Computed values

With r²SCAN, we obtain for NiSiGe in F-43m a ρ(300 K) of 11 μΩ-cm.
Calculations on La2PtGa in Amm2 with GGA-PBEsol (remark: doubtful) yield a ρ(300 K) of 202 μΩ-cm.
With r²SCAN, we obtain for BaLaIr2Ge2 in P4mm a ρ(300 K) of 113 μΩ-cm.
With r²SCAN, we obtain for IrCu3 in Pmmm (fixed IrRh3 cell) a ρ(300 K) of 23 μΩ-cm.
With GGA-PBEsol, we obtain for Y2LiSb4 in P-4m2 (fixed Y2ZnSb4 cell) a ρ(300 K) of 23 μΩ-cm.
Calculations on SrAlSi in Cmcm with r²SCAN yield a ρ(300 K) of 31 μΩ-cm.
With r²SCAN, we obtain for Lu4C2SSe in P-6m2 (on the lattice of Sc4C2SSe) (remark: doubtful) a ρ(300 K) of 45 μΩ-cm.
Calculations on AgZnIn in F-43m with GGA-PBEsol yield a ρ(300 K) of 10 μΩ-cm.
With GGA-PBEsol, we obtain for Ir7Cu in Fm-3m a ρ(300 K) of 14 μΩ-cm.
With r²SCAN, we obtain for CaAu2Si in R-3m (remark: doubtful) a ρ(300 K) of 34 μΩ-cm.
In experiments on Au0.5Pt0.5 (alloy), the resistivity is 43.5 μΩ cm (quenched single-phase solid solution, approximate maximum near 50% Au). With r²SCAN, we obtain for PtAu in P6_3/mmc a ρ(300 K) of 6 μΩ-cm.
Calculations on Zr3MoN4 in Pmm2 with GGA-PBEsol yield a ρ(300 K) of 41 μΩ-cm.
With r²SCAN, we obtain for ZrWSi in P-62m (remark: doubtful) a ρ(300 K) of 152 μΩ-cm.
With r²SCAN, we obtain for La3YO in Pm-3m (fixed La3InO cell) a ρ(300 K) of 36 μΩ-cm.
With GGA-PBEsol, we obtain for Sc2HfGa in P4/mmm a ρ(300 K) of 42 μΩ-cm.
Calculations on HfZr3Cu2 in P4mm with GGA-PBEsol yield a ρ(300 K) of 31 μΩ-cm.
Calculations on Y3CuZn3Si2 in P-62m with r²SCAN yield a ρ(300 K) of 39 μΩ-cm.
Calculations on SrPd in Cmcm with r²SCAN (remark: doubtful) yield a ρ(300 K) of 27 μΩ-cm.
With GGA-PBEsol, we obtain for AgCuGa in Cc a ρ(300 K) of 10 μΩ-cm.
With GGA-PBEsol, we obtain for Ba2MgSbO6 in Fm-3m (remark: doubtful) a ρ(300 K) of 52 μΩ-cm.
Calculations on Ti2Nb4N3 in Cm with GGA-PBEsol yield a ρ(300 K) of 32 μΩ-cm.
Calculations on TiTaPdAl3 in Amm2 with r²SCAN yield a ρ(300 K) of 25 μΩ-cm.
With r²SCAN, we obtain for Sc3GaN in Pm-3m a ρ(300 K) of 22 μΩ-cm.
Calculations on InGaTe2 in P4/mmm with GGA-PBEsol yield a ρ(300 K) of 25 μΩ-cm.
With r²SCAN, we obtain for Sr4PtAu in P4/mmm a ρ(300 K) of 43 μΩ-cm.
Calculations on SrCd2Al3 in P6/mmm with GGA-PBEsol yield a ρ(300 K) of 18 μΩ-cm.
Calculations on SrCuIn2Ge in I4mm (on the lattice of SrAuIn2Ge) with r²SCAN yield a ρ(300 K) of 15 μΩ-cm.
Calculations on Au2CuSn in R3m with GGA-PBEsol yield a ρ(300 K) of 13 μΩ-cm.
Calculations on TaCu2Al in Fm-3m with r²SCAN yield a ρ(300 K) of 27 μΩ-cm.
Calculations on CaHfPt2 in P4/mmm (fixed CaHfNi2 cell) with r²SCAN yield a ρ(300 K) of 11 μΩ-cm.
Calculations on La2Al3Ga in Pmm2 with GGA-PBEsol yield a ρ(300 K) of 44 μΩ-cm.
With r²SCAN, we obtain for BaPd3Au2 in P6/mmm (remark: doubtful) a ρ(300 K) of 17 μΩ-cm.